{"formula": "chalcopyrite CuBS2", "case": "+3% biaxial strain in the (110) plane", "xc": "DFT-PBEsol", "E(ε) − E(0) [meV per atom]": 19.76, "mean in-plane stress σ_∥ (positive = tensile) [GPa]": 7.357}
{"formula": "MgZnSe2", "sg": "R-3m, no. 166", "case": "-2% biaxial strain in the (0001) plane", "xc": "PET-MAD-S 1.6 (machine-learned potential)", "E(ε) − E(0) [meV per atom]": 7.451, "mean in-plane stress σ_∥ (positive = tensile) [GPa]": -3.099}
{"formula": "rocksalt titanium nitride", "sg": "Fm-3m, no. 225", "case": "+1.5% biaxial strain in the (001) plane, other dimensions held", "xc": "PET-MAD-S 1.6 (machine-learned potential)", "E(ε) − E(0) [meV per atom]": 8.250, "mean in-plane stress σ_∥ (positive = tensile) [GPa]": 8.873}
{"formula": "SiGe", "sg": "Amm2", "case": "+1.5% shear strain between [100] and [001]", "xc": "PET-MAD-S 1.6 (machine-learned potential)", "E(ε) − E(0) [meV per atom]": 1.085, "shearing stress [GPa]": 0.985}
{"formula": "AlBAs2", "sg": "P-4m2, no. 115", "case": "+1.5% biaxial strain in the (001) plane", "xc": "optB88-vdW", "E(ε) − E(0) [meV per atom]": 4.167, "mean in-plane stress σ_∥ (positive = tensile) [GPa]": 2.338}
{"formula": "NaAlAsH", "sg": "P63mc", "case": "-1% uniaxial strain along [11-20]", "xc": "PET-OMAD-S (machine-learned potential)", "E(ε) − E(0) [meV per atom]": 0.508, "σ (uniaxial, tension positive) [GPa]": -0.855}
{"formula": "CsSiS3", "sg": "P-1, no. 2", "case": "-0.75% uniaxial strain along [100]", "xc": "DFT-PBEsol", "E(ε) − E(0) [meV per atom]": 0.364, "σ (uniaxial, tension positive) [GPa]": -0.576}
{"formula": "MgZnTe2", "sg": "P-4m2, no. 115", "case": "+2.4% uniaxial strain along [001], other dimensions held", "xc": "DFT-PBEsol", "E(ε) − E(0) [meV per atom]": 3.050, "σ (uniaxial, tension positive) [GPa]": 1.386}
{"formula": "LaAuSn", "sg": "P63mc, no. 186", "case": "+1% biaxial strain in the (0001) plane", "xc": "DFT-PBEsol", "E(ε) − E(0) [meV per atom]": 2.411, "mean in-plane stress σ_∥ (positive = tensile) [GPa]": 1.527}
{"formula": "β1-Cu3Al", "case": "+2% uniaxial strain along [001]", "xc": "DFT-r2SCAN", "remark": "doubtful: the k-mesh, or the interpolation on it, may be too coarse", "E(ε) − E(0) [meV per atom]": 0.990, "σ (uniaxial, tension positive) [GPa]": 0.613}
{"formula": "BaNiO3", "sg": "P63mc", "case": "+3% uniaxial strain along [11-20], other dimensions held", "xc": "optB88-vdW", "remark": "doubtful", "E(ε) − E(0) [meV per atom]": 6.152, "σ (uniaxial, tension positive) [GPa]": 4.801}
{"formula": "Pt7Ni2", "sg": "P-31m, no. 162", "case": "+1.6% biaxial strain in the (11-20) plane", "xc": "HSE12s", "remark": "doubtful", "E(ε) − E(0) [meV per atom]": 8.192, "mean in-plane stress σ_∥ (positive = tensile) [GPa]": 5.475}
{"formula": "cubic boron arsenide", "case": "-2% uniaxial strain along [001]", "xc": "GFN1-xTB (tight binding)", "E(ε) − E(0) [meV per atom]": 4.018, "σ (uniaxial, tension positive) [GPa]": -4.878}
{"formula": "SrB2PtO6", "sg": "R-3, no. 148", "case": "+3% biaxial strain in the (11-20) plane, other dimensions held", "xc": "DFT-PBEsol", "E(ε) − E(0) [meV per atom]": 16.50, "mean in-plane stress σ_∥ (positive = tensile) [GPa]": 7.175}
{"formula": "α-magnesium chloride", "case": "+3.6% shear strain between [1-100] and [11-20]", "xc": "r2SCAN+D3(BJ)", "E(ε) − E(0) [meV per atom]": 2.594, "shearing stress [GPa]": 1.045}
{"formula": "Na3Ag3Sb2", "sg": "R-3m, no. 166", "case": "+1% uniaxial strain along [0001]", "xc": "vdW-DF2", "E(ε) − E(0) [meV per atom]": 0.203, "σ (uniaxial, tension positive) [GPa]": 0.271}